Formula & Space group & System & Functional & Defect formation energy E_f (EF at midgap, most favorable chemical potentials) [eV] \\
\hline
hexagonal BeTe & No. 186 & hydrogen at an interstitial site & the study of a defect (r²SCAN, against HSE06's band edges) & 1.79 \\
tetragonal CuInSi2P4 & No. 121 & hydrogen at an interstitial site & the study of a defect (r²SCAN, against HSE06's band edges) & 1.76 \\
chalcopyrite BeCN2 & No. 122 & hydrogen at an interstitial site & the study of a defect (r²SCAN+rVV10, against HSE06's band edges) & 3.48 \\
δ-SrSiO3 & - & nitrogen dopant on an oxygen site & the study of a defect (r²SCAN, against HSE06's band edges) & 1.79 \\